DFT results

* BaAg2HfS4 (space group I222): r²SCAN+rVV10 mean Bader basin volume (Ag) 21.0 Å³, mean Bader basin volume (Ba) 26.9 Å³, mean Bader basin volume (Hf) 14.2 Å³, mean Bader basin volume (S) 28.5 Å³
* Ti₄InTe₈ (space group R-3m): r²SCAN+rVV10 mean Bader basin volume (In) 23.9 Å³, mean Bader basin volume (Ti) 11.2 Å³, mean Bader basin volume (Te) 39.5 Å³
* Li4IBrCl2 (space group Pmn21): r²SCAN+rVV10 mean Bader basin volume (Li) 3.8 Å³, mean Bader basin volume (I) 54.9 Å³, mean Bader basin volume (Br) 44.5 Å³, mean Bader basin volume (Cl) 38.1 Å³
* CrSnAsO6 (space group P42nm): r²SCAN+U mean Bader basin volume (Cr) 7.7 Å³, mean Bader basin volume (Sn) 9.6 Å³, mean Bader basin volume (As) 6.0 Å³, mean Bader basin volume (O) 11.6 Å³
* Zn₂Pt₈As (space group P4/mmm): r²SCAN mean Bader basin volume (Pt) 17.0 Å³, mean Bader basin volume (Zn) 9.8 Å³, mean Bader basin volume (As) 13.1 Å³
* UO₂Br (space group Cmcm): r²SCAN+rVV10 mean Bader basin volume (U) 16.0 Å³, mean Bader basin volume (O) 14.6 Å³, mean Bader basin volume (Br) 37.7 Å³
* La2Ga7Al (space group P-4m2): r²SCAN mean Bader basin volume (La) 23.5 Å³, mean Bader basin volume (Ga) 20.5 Å³, mean Bader basin volume (Al) 13.4 Å³
* Cu₂AgTl₂F₇ (space group I4/mmm): r²SCAN+U mean Bader basin volume (Tl) 28.1 Å³, mean Bader basin volume (Ag) 18.8 Å³, mean Bader basin volume (Cu) 8.3 Å³, mean Bader basin volume (F) 12.6 Å³